| Crystal | Symmetry | Case | Theory | Remark | Result |
|---|---|---|---|---|---|
| Ga2InP3 | P3m1 | -1.5% biaxial strain in the (0001) plane | GW (G0W0@PBE) | - | calculated minimum direct band gap 1.748 eV |
| Ag3CuNi2Sn2 | P-4m2, tetragonal | biaxial ε_∥ = +0.8%, (001) plane | PBEsol | - | electronic density of states near the Fermi level (within about 0.2 eV) 0.434 states/eV per atom; total energy per atom referenced to zero strain 0.740 meV per atom; average in-plane stress (tensile positive) 0.439 GPa |
| VCrB7C | Pm, monoclinic | - | LDA | doubtful: it includes the strain energy of another functional's geometry | formation enthalpy -0.24 eV per atom |
| TiWO5 | I4mm | - | PBEsol | doubtful | electron band mass 0.36 m0 |
| Ga2TeSe | - | sheet, +3% biaxial strain in its plane | revPBE | without LO-TO splitting | highest-frequency Γ mode without LO–TO splitting 263 cm⁻¹ |
| Ga2InBN4 | P3m1, trigonal | - | optB88-vdW | - | electron band mass 0.17 m0 |
| KScSn2O6 | Amm2, orthorhombic | - | PBE | - | electron band mass 0.22 m0 |
| LiAgGa2O4 | P3m1 | +2.4% uniaxial strain along [0001] | PBEsol | - | total energy per atom referenced to zero strain 2.339 meV per atom; uniaxial stress σ (positive in tension) 2.792 GPa |
| ReSTe | P63mc | - | r2SCAN | doubtful: it includes the strain energy of another functional's geometry | formation enthalpy -0.02 eV per atom |
| HfSiC2 | Cm | - | PBEsol | doubtful: the k-points may have missed a band edge, or a crossing of bands | electron band mass 0.56 m0 |
| Ga2Se2Te | - | sheet | MS2 | doubtful | vacuum work function 5.44 eV |
| Ba2SrHf3O9 | Pmm2, orthorhombic | - | MACE-MPA-0 (machine-learned potential) | - | V/N 14.6 A^3/atom |
| Ca2FeAl2O6 | P1, triclinic | - | PBE+U | - | maximum site-projected spin moment 3.620 μ_B |
| W2Mo2S7Se | Pm | - | r2SCAN+D3(BJ) | - | calculated energy gap 0.98 eV |
| Li2FeCoO4 | P2/m | - | PET-OMat-S (machine-learned potential) | - | V/N 8.4 A^3/atom |
| Sb2RuCoO6 | P4mm, tetragonal | - | r2SCAN+rVV10 | - | magnetization M 0.36 μB/atom |